First-principles data

We ran r2SCAN+rVV10 on a free-standing (011) film of 8 cation layers cut from monoclinic (P21/c) ZrO2 (with 3 × (O added as a peroxide) on each face per 38 Å² cell) (remark: not checked against measurements) and found that its deviation of the cation interplanar spacing d_1,2 from its bulk value (planes indexed from the surface, averaged over the two film surfaces) is -3.1 %, its deviation of the cation interplanar spacing d_2,3 from its bulk value (planes indexed from the surface, averaged over the two film surfaces) is -0.3 %, its deviation of the cation interplanar spacing d_3,4 from its bulk value (planes indexed from the surface, averaged over the two film surfaces) is 2.6 % and its deviation of the cation interplanar spacing d_4,5 from its bulk value (planes indexed from the surface, averaged over the two film surfaces) is -0.5 %.
When a free-standing (001) slab of polar orthorhombic (Pca21) Hf₀.₅Zr₀.₅O₂ with 6 cation layers (alternating hafnium and zirconium planes, polar c axis, 4 H₂O taken up for every 26 Å² of each face, faces designated by the polarization as cut) is calculated with r2SCAN+rVV10 (remark: not checked against measurements; the film left that phase as it relaxed, and what it became depends on the search), the cation interlayer relaxation Δd_1,2 vs. bulk (counted from the P+ surface) is 9.6 %, the cation interlayer relaxation Δd_2,3 vs. bulk (counted from the P+ surface) is -7.3 %, the cation interlayer relaxation Δd_3,4 vs. bulk (counted from the P+ surface) is 10.9 %, the cation interlayer relaxation Δd_4,5 vs. bulk (counted from the P+ surface) is -7.3 % and the cation interlayer relaxation Δd_5,6 vs. bulk (counted from the P+ surface) is 9.6 %.
We ran r2SCAN+rVV10 on a freestanding (010)-oriented monoclinic HfO₂ (P21/c) thin film with a thickness of 6 cation layers (clean surface, 1×2 supercell) (remark: this method missed its lab check) and found that its deviation of the cation interplanar spacing d_1,2 from its bulk value (planes indexed from the surface, averaged over the two film surfaces) is -8.2 %, its deviation of the cation interplanar spacing d_2,3 from its bulk value (planes indexed from the surface, averaged over the two film surfaces) is 2.0 % and its deviation of the cation interplanar spacing d_3,4 from its bulk value (planes indexed from the surface, averaged over the two film surfaces) is -0.8 %.